First-principles data

* gadolinium thallium telluride (GdTl9Te6) [I4/m], Hg on the Tl site (9-fold site), substitution level 1/18: DFT (r2SCAN) computed largest gap near E_F 0.625 eV, computed HOMO-LUMO gap 0.000 eV
* LaSc3Al8 [Cm]: hybrid DFT (HSE06) electronic DOS in a window of about ±0.4 eV centered on the Fermi energy 0.447 states/eV per atom